Simulation summary

With DFT-LDA, we obtain for a neutral tin-on-silicon antisite (Sn_Si) (site 2 of 5) in SnSi₁₁ (C222) (48-atom host supercell, Si-rich regime) (remark: doubtful: it includes the strain energy of another functional's geometry) an E_f of -0.26 eV.